| Formula | Symmetry | Case | Method | Remark | Result | experiment |
|---|---|---|---|---|---|---|
| YAl3N4 | Cm | Ga on Y's site, an ordered alloy | HSE | a charge may not be stable; the host's gap may be too narrow | donor level (0/+) above E_v 0.30 eV; donor ionization energy (0/+) 3.44 eV | - |
| monoclinic HfO2 | P21/c | F on O's site next to Sn on Hf's site, in its lowest form at each charge | r²SCAN | its two charges lie on unlike sites or axes; not checked against measurements | transition level (-/+) above E_v 3.43 eV; pressure coefficient of ε(+1/-1) − E_V 47 meV/GPa; pressure coefficient of the energy separation from the (+1/-1) level up to the CBM -42 meV/GPa | - |
| α-Si3N4 | - | interstitial Zn | G₀W₀@r2SCAN + r2SCAN relaxation energies | a lower state may be missing; the host's gap may be too narrow; not converged with the cell's size; not checked against measurements | double donor level (+/2+) above E_v 3.04 eV; donor level (0/+) above E_v 3.73 eV | - |
| Cu atom inserted into amorphous Ta2O5 | - | energetically preferred site of each cell, arithmetic mean over cells | r2SCAN+rVV10 on r2SCAN geometries | not checked against measurements; a learned potential made the glass | double donor level (+/2+) above E_v 1.89 eV | - |
| In replacing one Sn atom in isolated 1L puckered SnS | - | - | r2SCAN+rVV10 | one charge is never the lowest in HSE06 (negative U); such values missed their lab check | donor level (0/+) above E_v 0.73 eV; donor ionization energy (0/+) 1.14 eV; defect level ε(+1/0) with respect to the vacuum level -4.22 eV; acceptor ionization energy (-/0) 0.82 eV; acceptor level (-/0) below E_c 1.05 eV; defect level ε(0/-1) with respect to the vacuum level -4.14 eV | - |
| diamond cubic Si | Fd-3m | interstitial H, net spin 0 μB at charge +1 and 1 μB at charge 0 | DD-r2SCAN | one charge is never the lowest (negative U) | donor level (0/+) above E_v 0.87 eV; donor ionization energy (0/+) 0.27 eV | Si (Fd-3m): defect level below the conduction band = 0.175 eV (for H, donor (0/+), bond-centred interstitial H, ionization enthalpy, in situ DLTS), defect level below the conduction band = 0.16 eV (for H, donor level, interstitial hydrogen) |
| diamond (C) | - | substitutional Mn, most stable geometry for each charge state | HSE | - | acceptor ionization energy (-/0) 3.09 eV; pressure coefficient of ε(0/-1) − E_V 2 meV/GPa; pressure coefficient of the energy separation from the (0/-1) level up to the CBM 4 meV/GPa | - |
| 3C-SiC | F-43m | As on C's site | DD-RSH-CAM + a hydrogenic model with r2SCAN's band mass | this method missed its lab check | donor level (0/+) above E_v 2.40 eV; donor ionization energy (0/+) 0.04 eV | SiC (4H, P63mc): defect level below the conduction band = 67 meV, or 0.067 eV (for As, donor, hexagonal site, Hall effect), defect level below the conduction band = 0.127 eV (for As, donor, cubic site) |
| cubic GaSb | - | interstitial As | r2SCAN+rVV10 with HSE06 band edges + a polaron self-interaction correction | an unsure finite-size correction; a lower state may be missing; spin-orbit coupling matters here, and is left out; may be too deep; a charge may not be stable | donor level (0/+) above E_v 0.51 eV; donor ionization energy (0/+) 0.37 eV; acceptor ionization energy (-/0) 0.52 eV; acceptor level (-/0) below E_c 0.36 eV | - |
| InAl7N8 | Cm, monoclinic | C incorporated on the N sublattice, ordered-alloy cell, site 2a, Al coordination number 4, mean interatomic distance to these Al atoms 1.92 Å | DD-RSH-CAM | an unsure finite-size correction; this method missed its lab check | transition level (4+/5+) above E_v 0.61 eV; transition level (4+/5+) below E_c 4.61 eV | - |
| monoclinic ZrO2 | - | interstitial As | HSE | a lower state may be missing; an unsure finite-size correction; the host's gap may be too narrow; this method missed its lab check | transition level (3+/5+) above E_v 1.38 eV; transition level (3+/5+) below E_c 3.89 eV | - |
| anatase TiO2 | I41/amd, tetragonal | interstitial Mo | DD-RSH-CAM | a lower state may be missing; less sure for a partly filled d or f shell; an unsure finite-size correction; this method missed its lab check | transition level (5+/6+) above E_v 2.16 eV; transition level (5+/6+) below E_c 2.50 eV | - |
| greenockite (CdS) | - | B incorporated on the Cd sublattice | r2SCAN+rVV10 with HSE06 band edges + a hydrogenic model with r2SCAN's band mass | this method missed its lab check | donor level (0/+) above E_v 2.20 eV; donor ionization energy (0/+) 0.03 eV | - |
| vacancy of S in free-standing monolayer MoSSe (Janus 2H) | - | - | r2SCAN+rVV10 | such values missed their lab check | donor level (0/+) above E_v -0.13 eV; donor ionization energy (0/+) 1.80 eV; defect level ε(+1/0) with respect to the vacuum level -6.01 eV; acceptor ionization energy (-/0) 1.51 eV; acceptor level (-/0) below E_c 0.16 eV; defect level ε(0/-1) with respect to the vacuum level -4.37 eV | - |
| α-GeTe | - | C incorporated on the Te sublattice | HSE06 + a hydrogenic model with r2SCAN's band mass | spin-orbit coupling matters here, and is left out; this method missed its lab check | acceptor ionization energy (-/0) 0.00 eV; acceptor level (-/0) below E_c 0.72 eV; double acceptor level (2-/-) above E_v 0.00 eV; double acceptor level (2-/-) below E_c 0.72 eV | - |
| diamond-cubic Ge | Fd-3m | Rh on Ge's site, net spin 0 μB at charge +1 and 1 μB at charge 0 | r²SCAN | this method missed its lab check | donor level (0/+) above E_v 0.12 eV; donor ionization energy (0/+) 0.33 eV | - |
| hexagonal La2O3 | - | Cr incorporated on the La sublattice | DD-RSH-CAM | less sure for a partly filled d or f shell; r2SCAN misplaces the host's 4f levels; the host's gap may be too wide; this method missed its lab check | acceptor ionization energy (-/0) 3.57 eV; acceptor level (-/0) below E_c 2.71 eV; transition level (3-/-) above E_v 5.54 eV; transition level (3-/-) below E_c 0.74 eV | - |
| N_O defect in a-Ga-Zn-O (Ga/Zn = 2/1) | - | 3-fold O site, pre-defect bonds to Ga of 1.89/1.93/1.96 Å | r²SCAN | a learned potential made the glass; not checked against measurements, and a related check on crystals missed; one site in one model; includes a lasting rearrangement of the glass | transition level (-/+) above E_v 0.32 eV | - |
| Se atom adsorbed on the surface of a freestanding 1T-PtSe2 monolayer | - | - | rev-vdW-DF2 | depends on the cell's size; such values missed their lab check | donor level (0/+) above E_v -0.55 eV; donor ionization energy (0/+) 1.86 eV; defect level ε(+1/0) with respect to the vacuum level -6.42 eV; acceptor ionization energy (-/0) 1.78 eV; acceptor level (-/0) below E_c -0.48 eV; defect level ε(0/-1) with respect to the vacuum level -4.08 eV | - |
| in-layer Hf interstitial defect in free-standing ML 1T-HfSe2 | - | - | r2SCAN+rVV10 + SOC | such values missed their lab check | double donor level (+/2+) above E_v 0.39 eV; double donor level (+/2+) below E_c 0.40 eV; defect level ε(+2/+1) with respect to the vacuum level -5.33 eV | - |
| cubic In2O3 | - | interstitial Pt | DD-RSH-CAM + a hydrogenic model with r2SCAN's band mass | a lower state may be missing; spin-orbit coupling matters here, and is left out; less sure for a partly filled d or f shell; the host's gap may be too wide; this method missed its lab check | double donor level (+/2+) above E_v 3.58 eV; double donor level (+/2+) below E_c 0.10 eV; donor level (0/+) above E_v 3.65 eV; donor ionization energy (0/+) 0.03 eV | - |
| beta-Ga2O3 | - | Cr incorporated on the Ga sublattice, most stable geometry for each charge state | DD-r2SCAN | its two charges lie on unlike sites or axes; not checked against measurements | double donor level (+/2+) above E_v 1.09 eV; pressure coefficient of ε(+2/+1) − E_V -19 meV/GPa; pressure coefficient of the energy separation from the (+2/+1) level up to the CBM 64 meV/GPa | - |
| LiNbO3-type LiTaO3 | - | F incorporated on the O sublattice | HSE | the host's gap is unsure; this method missed its lab check | donor level (0/+) above E_v 5.20 eV; donor ionization energy (0/+) 0.29 eV | - |
| single N-for-O substitution in an amorphous oxide with cation composition In:Ga:Zn = 5:1:6 | - | O site with d(O–Ga) = 1.82 Å and d(O–In) = 2.15, 2.16 Å in the defect-free cell | HSE | a learned potential made the glass; not checked against measurements, and a related check on crystals missed; one site in one model; may include the glass's own relaxation | transition level (-/+) above E_v 2.05 eV | - |
| Bi on Cl's site in free-standing monolayer BiOCl | - | - | rev-vdW-DF2 | such values missed their lab check | acceptor ionization energy (-/0) 1.95 eV; acceptor level (-/0) below E_c 0.80 eV; defect level ε(0/-1) with respect to the vacuum level -5.71 eV; double acceptor level (2-/-) above E_v 2.21 eV; double acceptor level (2-/-) below E_c 0.55 eV; defect level ε(-1/-2) with respect to the vacuum level -5.45 eV | - |
| substitutional defect Sn_Mo in an unsupported 2H-MoSe2 sheet one monolayer thick | - | - | HSE | such values missed their lab check | donor level (0/+) above E_v 0.35 eV; donor ionization energy (0/+) 1.63 eV; defect level ε(+1/0) with respect to the vacuum level -5.37 eV; acceptor ionization energy (-/0) 1.08 eV; acceptor level (-/0) below E_c 0.89 eV; defect level ε(0/-1) with respect to the vacuum level -4.64 eV | - |
| 2H-AlN | - | interstitial C, spin-polarized, total moment 0 μB at charge state +2 and 1 μB at charge state +1, not the lowest-energy structure but a metastable one at charge state +2 | DD-r2SCAN | - | double donor level (+/2+) above E_v 2.52 eV; double donor level (+/2+) below E_c 4.12 eV | - |
| Ag on Pd's site in free-standing monolayer PdSe2 (pentagonal) | - | - | r2SCAN+rVV10 + SOC | such values missed their lab check | donor level (0/+) above E_v 0.16 eV; donor ionization energy (0/+) 1.45 eV; defect level ε(+1/0) with respect to the vacuum level -5.45 eV; acceptor ionization energy (-/0) 1.47 eV; acceptor level (-/0) below E_c 0.13 eV; defect level ε(0/-1) with respect to the vacuum level -4.13 eV | - |
| B_S in free-standing monolayer 1T-HfS2 | - | - | r2SCAN+rVV10 | a shallow level, mostly set by the cell's size; depends on the cell's size; such values missed their lab check | donor level (0/+) above E_v 1.37 eV; donor ionization energy (0/+) 0.26 eV; defect level ε(+1/0) with respect to the vacuum level -5.34 eV | - |
| tungstenite (WS2) | P63/mmc, hexagonal | Y incorporated on the W sublattice | G₀W₀@r2SCAN + r2SCAN+rVV10 relaxation energies | less sure for a partly filled d or f shell; the carriers may be the host's own; a doubtful quasiparticle; not converged with the cell's size; not checked against measurements | acceptor ionization energy (-/0) 0.18 eV | - |
| ceria (CeO2) | - | interstitial F | HSE | r2SCAN misplaces the host's 4f levels; a lower state may be missing; the guest may have taken a host atom's site; the host's gap may be too narrow; this method missed its lab check | transition level (+/3+) above E_v 1.19 eV; transition level (+/3+) below E_c 2.44 eV; transition level (-/+) above E_v 1.72 eV; transition level (-/+) below E_c 1.91 eV | - |
| Cl adatom on free-standing monolayer h-BN | - | - | r2SCAN+rVV10 + SOC | such values missed their lab check | donor level (0/+) above E_v -0.89 eV; defect level ε(+1/0) with respect to the vacuum level -6.93 eV; acceptor ionization energy (-/0) 1.74 eV; defect level ε(0/-1) with respect to the vacuum level -4.30 eV | - |